DFT results

Compound & Space group & Theory & Ordinary refractive index at 589 nm & Refractive index at 589 nm for light polarized along c \\
\hline
rhombohedral CmIrH6 & R-3m, rhombohedral & r2SCAN shifted to the HSE06 gap & 2.70 & 2.76 \\
trigonal UPbLiCl6 & P-31c, trigonal & r2SCAN+U shifted to the HSE06 gap & 1.98 & 1.97 \\